| Compound | System | Theory | Remark | Result |
|---|---|---|---|---|
| a-GaZnO (Ga:Zn = 5:1) | O atom (bonded to 3 Ga; 2.77 Å from the defect) (the higher in coupling of 2 such) at an O vacancy holding one H (charge +1; as H on metal; the missing O was bonded to 2 Ga and 1 Zn; nearest metals Ga at 2.0 Å, Ga at 2.0 Å, Zn at 2.6 Å, Ga at 3.1 Å and Ga at 3.3 Å) | r²SCAN | such values missed their lab check; a learned potential made the glass | oxygen-17 quadrupolar coupling C_Q 6.17 MHz; quadrupolar asymmetry parameter ηQ 0.13 |
| a-InGaO (In:Ga = 1:5) | O atom (neighbours Ga at 1.85 Å (which has 4 O), Ga at 1.89 Å (4 O), In at 2.13 Å (5 O); 2.38 Å from the defect) at an O vacancy (charge +2; the missing O was bonded to 1 In and 2 Ga; nearest metals Ga at 1.9 Å, In at 2.2 Å, Ga at 2.3 Å, Ga at 3.2 Å and Ga at 3.3 Å) | HSE06 on r2SCAN geometries | such values missed their lab check; a learned potential made the glass | oxygen-17 quadrupolar coupling C_Q 6.82 MHz; quadrupolar asymmetry parameter ηQ 0.19 |
| amorphous phase of In-Ga-Zn-O with 1:4:1 cation stoichiometry | O atom (bonded to 1 In, 1 Ga and 1 Zn; 3.32 Å from the defect) at an O vacancy holding one H (charge -1; as H on metal; the missing O was bonded to 1 In and 2 Ga; nearest metals In at 1.8 Å, Ga at 1.8 Å, Ga at 2.4 Å, Ga at 3.2 Å and Ga at 3.3 Å) | LAK on r2SCAN geometries | such values missed their lab check; a learned potential made the glass; metals trap two of the electrons, and in HSE06 such forms are almost never as stable as charge +1 | oxygen-17 quadrupolar coupling C_Q 4.79 MHz |
| amorphous In-Ga oxide (In:Ga = 1:2) | O atom (bonded to 1 In and 2 Ga; 3.20 Å from the defect) at an O vacancy with one H 3.4 Å away (charge +1; as H on metal; the missing O was bonded to 1 In and 3 Ga; the metals nearest to the vacant site are Ga at 1.8 Å, Ga at 2.0 Å, Ga at 2.2 Å, In at 2.7 Å and Ga at 3.3 Å) | r²SCAN | such values missed their lab check; a learned potential made the glass | oxygen-17 quadrupolar coupling C_Q 5.48 MHz; quadrupolar asymmetry parameter ηQ 0.19 |